Calculated properties

TcBr$_{3}$ (technetium(III) bromide) (Pmmn) / r2SCAN + SOC / technetium orbital moment m$_{orb}$ for the [0.11 1 0] spin direction 0.025 Bohr magnetons / Tc orbital magnetic moment (spin quantization axis along c) 0.025 Bohr magnetons